Calculated properties

[DFT-r2SCAN] CsBi2F7 (Cmmm), -0.75% [001] uniaxial strain: lowest optical phonon frequency at Γ (imaginary shown as negative) = -67.37 1/cm
[WC] Mg2STe (P3m1): calculated band gap = 1.46 eV
[DFT-r2SCAN] K3InI4 (I4/mmm), +2% [100] uniaxial strain: average high-frequency dielectric constant = 3.517, n_avg (long-wavelength limit, mean over directions) = 1.875
[DFT (LDA)] Pb2Si3 (R-3m), using the Sn2Si3 cell parameters: D(E) averaged from about 0.2 eV below to about 0.2 eV above EF = 0.057 states/eV per atom